crystal  system  theory  remark  adsorption energy before reaction (negative if bound) [eV]
amorphous SiO2 (4.1 F nm⁻²)  etch step (*O)SiF3 + H(g) → *O• + SiHF3(g) (H• breaking the last Si-O back bond, from the Si side; once the site has reacted with 2 HF), Si site with initial d(Si–F) = 1.56, 1.57, 1.57 Å and d(Si–O) = 1.60 Å, 1.45 nm² supercell  ωB97M-V//r2SCAN+rVV10  not checked against measurements; one patch of a glass that a learned potential made; one site of one small amorphous model; the surface is metastable, as it has a lower form  0.02